Within WC, Pb2TiO4 (I4/mmm) is found to have an elastic stiffness c11 of 240.8 GPa, an elastic stiffness c12 of 90.40 GPa, an elastic stiffness c13 of 96.84 GPa, an elastic stiffness c33 of 210.8 GPa and an elastic stiffness c44 of -12.00 GPa.

AgNa₃O₂ (R3̄m, No. 166) was studied in PBE+U+D3(BJ), where its elastic stiffness c11 equals 55.57 GPa, its elastic stiffness c12 equals 36.57 GPa, its elastic stiffness c13 equals 28.99 GPa, its elastic stiffness c33 equals 42.45 GPa and its elastic stiffness c44 equals 0.85 GPa.

Within PET-OMat-S (machine-learned potential), ZrSiC2 (P3m1) is found to have an elastic stiffness c11 of 271.2 GPa, an elastic stiffness c12 of 88.99 GPa, an elastic stiffness c13 of 83.27 GPa, an elastic stiffness c33 of 337.3 GPa and an elastic stiffness c44 of -18.45 GPa.

Cu₂Se (cuprous selenide) (Pn3̄m, No. 224) was studied in PBEsol, where its elastic stiffness c11 equals 61.21 GPa, its elastic stiffness c12 equals 59.54 GPa and its elastic stiffness c44 equals -1.23 GPa.

Within EAM (force field), Pd2Ag3 (P4/mmm) is found to have an elastic stiffness c11 of 114.9 GPa, an elastic stiffness c12 of 136.9 GPa, an elastic stiffness c13 of 112.3 GPa, an elastic stiffness c33 of 128.9 GPa and an elastic stiffness c44 of 58.15 GPa.

Within PET-OMat-S (machine-learned potential), tetragonal Bi₂Pd is found to have an elastic stiffness c11 of 81.75 GPa, an elastic stiffness c12 of 44.14 GPa, an elastic stiffness c13 of 29.81 GPa, an elastic stiffness c33 of 44.44 GPa and an elastic stiffness c44 of -4.57 GPa.

NiTi₂ (Fm3̄m, No. 225) was studied in MACE-MPA-0 (machine-learned potential), where its elastic stiffness c11 equals 140.1 GPa, its elastic stiffness c12 equals 90.41 GPa and its elastic stiffness c44 equals -0.16 GPa.

Within SevenNet-0 (machine-learned potential), Ba2OTe (R-3m) is found to have an elastic stiffness c11 of 46.56 GPa, an elastic stiffness c12 of 60.92 GPa, an elastic stiffness c13 of 38.33 GPa, an elastic stiffness c33 of 85.92 GPa and an elastic stiffness c44 of 14.42 GPa.

BaMg₄ (I4/mmm, No. 139) was studied in PET-OMat-S (machine-learned potential), where its elastic stiffness c11 equals 21.40 GPa, its elastic stiffness c12 equals 26.57 GPa, its elastic stiffness c13 equals 17.36 GPa, its elastic stiffness c33 equals 41.17 GPa and its elastic stiffness c44 equals 16.24 GPa.

Mg₂PBr (P6̄m2, No. 187) was studied in MACE-MPA-0+D3(BJ) (machine-learned potential), where its elastic stiffness c11 equals 54.24 GPa, its elastic stiffness c12 equals 55.43 GPa, its elastic stiffness c13 equals 28.39 GPa, its elastic stiffness c33 equals 104.8 GPa and its elastic stiffness c44 equals 22.26 GPa.

Within MACE-MPA-0+D3(BJ) (machine-learned potential), tetragonal LiYO₂ (I4₁/amd, No. 141) is found to have an elastic stiffness c11 of 33.14 GPa, an elastic stiffness c12 of 339.7 GPa, an elastic stiffness c13 of 57.43 GPa, an elastic stiffness c33 of 60.81 GPa and an elastic stiffness c44 of 64.06 GPa.

CoGaSn (I4mm, No. 107) was studied in PET-OMat-S (machine-learned potential), where its elastic stiffness c11 equals 102.1 GPa, its elastic stiffness c12 equals 51.01 GPa, its elastic stiffness c13 equals 20.78 GPa, its elastic stiffness c33 equals 32.47 GPa and its elastic stiffness c44 equals -71.96 GPa.